r²SCAN run on tetragonal HfSiO4 (I41/amd), (La_Hf + N_O) complex, ground-state structure at each charge state q (remark: the supercell may bias an open shell's anisotropy; not checked against measurements) finished: lowest principal elastic dipole moment at charge 0 (positive sign: defect expands the lattice) = 27.4 eV, P2 (q = 0), elastic dipole tensor eigenvalue with P1 ≤ P2 ≤ P3 (positive for expansion) = 28.1 eV, largest principal value of the elastic dipole tensor in charge state 0 (positive for lattice expansion) = 32.5 eV
HSE06 run on rhombohedral LaAlO3 (R-3c), point defect Ca_La, ground-state structure at each charge state q (remark: rough, as the host's stress is far from linear; the supercell may bias an open shell's anisotropy; not checked against measurements) finished: lowest eigenvalue of the elastic dipole tensor in charge state +1, with the Fermi level at the VBM (positive for lattice expansion) = -13.3 eV, middle of the three eigenvalues of the elastic dipole P, charge state q = +1, Fermi level pinned at the VBM, P > 0 for expansion = 1.9 eV, highest elastic dipole principal value for the defect with charge +1, Fermi level at the top of the valence band (expansion positive) = 6.8 eV
HSE06 run on alpha-Al2O3, point defect Ta_i, ground-state structure at each charge state q (remark: the supercell may bias an open shell's anisotropy; not checked against measurements) finished: lowest eigenvalue of the elastic dipole tensor in charge state +1, with the Fermi level at the VBM (positive for lattice expansion) = 33.8 eV, middle of the three eigenvalues of the elastic dipole P, charge state q = +1, Fermi level pinned at the VBM, P > 0 for expansion = 33.8 eV, highest elastic dipole principal value for the defect with charge +1, Fermi level at the top of the valence band (expansion positive) = 41.5 eV
DD-r2SCAN run on c-BN, (Mg_B + Mg_B) complex, ground-state structure at each charge state q (remark: the pair may not be bound; not checked against measurements) finished: lowest eigenvalue of the elastic dipole tensor in charge state -2, with the Fermi level at the VBM (positive for lattice expansion) = 45.5 eV, middle of the three eigenvalues of the elastic dipole P, charge state q = -2, Fermi level pinned at the VBM, P > 0 for expansion = 56.1 eV, highest elastic dipole principal value for the defect with charge -2, Fermi level at the top of the valence band (expansion positive) = 57.8 eV